Compound	Space group	System	Functional	Remark	Result
Al on one N site 2.1 Å below the TiN(100) surface	-	-	rev-vdW-DF2	metastable, as a structure with a displaced host atom lies over 1 eV lower	vertical position of Al above the clean surface's outermost atoms -1.65 Å; distance of Al from the ideal lattice position 0.50 Å; Al–Ti NN distance 2.28 Å; Al–N NN distance 2.77 Å; net Bader charge of Al 0.18 e; Δr_max (host atoms) 0.81 Å
cubic Mg1 Se8 Zn7	#216	Nb atom occupying a Mg lattice site (Nb_Mg), alloy with ordered site occupancies	HSE06 hybrid DFT	-	shortest Nb–Se bond length, q = 0 2.54 Å; distance of the Nb atom from the lattice site, charge 0 0.31 Å
tetragonal zinc orthostannate	#91	Na atom occupying a Sn lattice site (Na_Sn)	HSE06 hybrid DFT	this charge state isn't settled	shortest Na–O bond length, q = -3 2.23 Å; distance of the Na atom from the lattice site, charge -3 0.05 Å
CH2 adsorbed on the Ru(0001) surface precovered with 9.8 × 10^14 CO/cm²	-	slab area 1.02 × 10⁻¹⁴ cm² per cell	optB88-vdW//rev-vdW-DF2	the same calculation in rev-vdW-DF2 missed its lab check on clean surfaces	ΔE_form (ref. CH4(g) and H2(g)) 0.67 eV; ΔΔE_ads vs. clean surface (positive = weaker binding) 0.17 eV
CdS:I (wurtzite, P6₃mc) with I replacing 2.78% of the S atoms (5.5×10²⁰ cm⁻³)	-	without spin-orbit coupling, r2SCAN+rVV10 cell size and shape kept as before doping, periodically spaced neutral dopants	LAK on r2SCAN geometries	not checked against measurements	penetration of the Fermi level into the conduction band 0.881 eV
reaction Ni(CH2CHCH2)(Cp)* → Ni(cyclo[CCHCHCHCH])(CH2CHCH2)* + H* on Ni/Si-terminated NiSi(111) precovered with 4.3 I per nm²	-	slab area 1.16 × 10⁻¹⁴ cm² per cell	RPBE//rev-vdW-DF2	the barrier may be too high, as the path starts above the reactants' lowest state; the layer rearranges into a higher form than its reference, and a lower one may exist; it binds differently on the clean surface	coverage-induced shift of the transition-state energy from its clean-surface value, both relative to the gas phase 1.16 eV
H at an interstitial site in amorphous In-Zn oxide (In:Zn = 1:2 at. ratio)	-	-	HISS	a learned potential made the glass; the activation energy is too high, to judge by measurements	inter-sample standard deviation of the long-range activation barrier for migration from the deepest site, charge state +1 0.17 eV
3C-silicon carbide	#216	B atom occupying a Si lattice site next to a C-on-Si antisite defect (B_Si–C_Si), 3C polytype, charge 0, spin 1/2, about Cs symmetry, nucleus: C with 1 C at 1.57 Å and 2 Si at 1.91 Å, with the most spin	r2SCAN on HSE06 geometries	in a test radical the isotropic part was over 25% off the all-electron value	A_iso(¹³C) 152 MHz; anisotropic ¹³C HFC A_aniso (A∥ = A_iso + 2A_aniso) 62.1 MHz
model 4 of SiO2 on polar 4H-SiC surfaces	-	C atom (bonded to 1 C at 1.52 Å and 3 Si at 1.96 to 2.01 Å; 1.6 Å from the defect's centre; 1.3 Å into the 4H-SiC from the interface at the Si face (0001) of 4H-SiC) at a regular C-C bond with added F (charge +1; 0.2 Å into the 4H-SiC from the interface at the Si face (0001) of 4H-SiC) in a stack	HSE06 ΔSCF	atoms' shifts narrowly missed their lab check; one small model of the interface; the passivant doesn't stay bonded at the defect; a bond of the stack has broken; the named bond stays whole, and another breaks	C 1s core-level shift relative to the same atom in the defect-free structure 1.02 eV
hydroxylated m-HfO2(-111) (2.3 terminal OH and 2.3 μ-OH per nm²)	-	band of the skeletal bend at Hf bonded to six O (mixed with the In-O stretch of O bonded to two Hf and In; symmetric Hf-O stretch of O bonded to two Hf and In; one mode per cell) at the reacting site after the step O-H* + InMe3 → O-InMe2* + CH4, computational cell 1.3 nm² in area	r2SCAN+rVV10	such values missed their lab check in r2SCAN+rVV10; noisy force constants; the product may have lower forms	harmonic frequency ω 618 1/cm
gas-phase dissociation SeH(NHtBu)⁺ → SeH + NHtBu⁺ (rearranged)	-	-	ωB97M-V//ωB97X-D3(BJ)	not checked against measurements; the ion is at best metastable	ΔE_diss(0 K) -0.59 eV
SiO2 on fully strained Si0.75Ge0.25(110) (a∥ = a_Si)	-	Si dangling bond (backed by three Si, a centre of the Pb family) with Sb in place of the Si near the interface, at a depth of 0.8 Å in the Si0.75Ge0.25 from interface 2	HISS	one site in one model; shallow levels aren't counted	stable charge state across the Si0.75Ge0.25 band gap 0.00 e
the reaction Pt(CH3)2(cod)* + O* → Pt(cyclo[CH2CH2CHCHCH2CHCHCH])(CH3)2* + OH* on Pt(111)	-	cod: 1,5-cyclooctadiene	harmonic transition-state theory on optB88-vdW//rev-vdW-DF2	the same calculation in rev-vdW-DF2 missed its lab check on barriers; an adsorbate's ring lies on the surface, and has nearly left its metal	log10 of the reverse reaction rate per site in s⁻¹ at unit coverages and 300 °C 1.7
tungsten	#229	periodically ordered alloy containing 1 Ta_W per 16 W lattice sites, W15Ta cell in Pm-3m, no net charge	GGA-PBEsol	-	average cell edge a reduced to the host unit cell 3.160 Å
adlayer of dmap on Al-terminated Ni2Al3(10-11)	-	1.21 nm² cell, dmap: 1-dimethylamino-2-propoxide	rev-vdW-DF2	lies above a mixture of thinner and denser layers in rev-vdW-DF2	work function for an areal density of 3.3 adsorbates per nm² 2.33 eV; average QTAIM (Bader) charge per adsorbate at 3.3 nm⁻² -0.99 e
amorphous In-Ga-O with In:Ga = 1:2	-	In atom (with a share of the trapped electrons; neighbours O at 2.12, 2.19 and 2.28 Å; H at 2.18 Å; nearest metal In at 2.87 Å; 2.06 Å from the defect) at an O vacancy holding one H (charge -1; as H on metal; the missing O was bonded to 1 In and 2 Ga; nearest metals Ga at 1.8 Å, In at 2.1 Å, Ga at 2.4 Å, In at 3.0 Å and Ga at 3.6 Å)	HSE06 on r2SCAN geometries	such values missed their lab check, which had only other elements; a learned potential made the glass; it may ionize in a larger cell; metals trap two of the electrons, and in HSE06 such forms are almost never as stable as charge +1	¹¹⁵In C_Q -346 MHz; electric field gradient asymmetry parameter 0.35
interstitial-type O defect near the boundary of non-crystalline Al2O3 on non-crystalline InGaZnO4	-	4.1 Å into the amorphous InGaZnO4 from interface 2, bonded to 1 Ga + 1 O + 1 Zn at charge 0, bonded to 1 Al + 2 In + 1 Zn at charge -2	HISS	one site in one model; a metastable level in HSE06; not converged with the cell's size; its depth differs with its charge; the same calculation in HSE06 missed its lab check	(0/-1) charge transition level above the VBM of amorphous InGaZnO4 2.32 eV
bare β-Si3N4(0001)	-	surface Si atom (bonded to 3 N, and to Si of the adsorbate; 0.2 Å below the adsorbate-free surface's top heavy atom) beside reacted Si2H6 (split into SiH2 (on N and Si), H (on Si) and SiH3 (on N and Si)), coverage 0.67 per nm²	r2SCAN ΔSCF on r2SCAN+rVV10 geometries	its lab check passed, but had no case like this; the surface is metastable, as it has a lower form; other products may be lower	binding energy Eb of the silicon 2p3/2 level with respect to the vacuum level of the surface without adsorbates (calibrated to one measured line) 107.07 eV; XPS chemical shift of Si 2p3/2 from the substrate component 0.26 eV; initial-state term of ΔEB(Si 2p3/2) relative to the substrate line 0.47 eV; ΔBE_final(Si 2p3/2) vs. substrate peak -0.21 eV
amorphous In-Zn-O with In:Zn = 1:3	-	Zn atom (bonded to 4 O; 3.60 Å from the defect) at an O vacancy (charge 0; the missing O was bonded to 4 Zn; nearest metals Zn at 1.2 Å, Zn at 1.5 Å, Zn at 2.6 Å, Zn at 3.0 Å and Zn at 3.0 Å)	r2SCAN meta-GGA	such values missed their lab check; a learned potential made the glass; it may ionize in a larger cell; includes a lasting rearrangement of the glass	zinc-67 quadrupolar coupling C_Q 16.5 MHz; electric field gradient asymmetry parameter 0.86
In-Ga-Zn oxide (amorphous, 1:3:6 metal atomic ratio)	-	Ga atom (bonded to 4 O at 1.82 to 1.91 Å), pristine, quenched model 8	r2SCAN meta-GGA	such values missed their lab check; a learned potential made the glass	nuclear quadrupole coupling constant C_Q of ⁷¹Ga 16.0 MHz; electric field gradient asymmetry parameter 0.37
polar o-phase (Pca21) Hf0.5Zr0.5O2 (101) film with 8 layers of metal ions and vacuum on both sides	-	polar c axis, layer-by-layer Hf/Zr ordering, 1 adsorbed NH3 per face per 37 Å² surface unit cell	r2SCAN+rVV10	not checked against measurements; it may have no barrier to the lower form; only metastable	mean bond length in cation plane 7 from the P+ surface 2.117 Å; mean bond length in cation plane 8 from the P+ surface 2.095 Å
Ta	Im-3m	S on Ta's site at the 1/2⟨111⟩ 71° mixed dislocation, Burgers vector 1/2⟨111⟩, line along ⟨111⟩, glide plane (110), one defect per 8.5 Å of line	GGA-PBEsol	-	S nearest-neighbour distance in bulk 2.52 Å; q_Löwdin(S), bulk -0.01 e
saddle point for the gas-phase Sn(CH3)4 + SiCl(CH3)3 → Sn(CH3)3Cl + Si(CH3)4 ligand-exchange reaction	-	singlet PES	ωB97X-D3(BJ)	-	imaginary-mode wavenumber (magnitude) 269 1/cm; Hirshfeld partial charge summed over the first reactant's atoms 0.22 e
aqueous cleavage of the Si-Si bond of SiH(NH2)2-SiH3 (a cluster model of silicon-rich nitride) by HF	-	3 additional explicit water molecules, 1 M etchant, associative mechanism	ωB97M-V/C-PCM//B3LYP-D4	this method missed its lab check; in ωB97M-V/SMD it lies below a neighboring minimum, so is no barrier from that side	G_rel of the 2nd TS (2 H transfers, T = 25 °C, zero at isolated reactants) 14.0 kJ/mol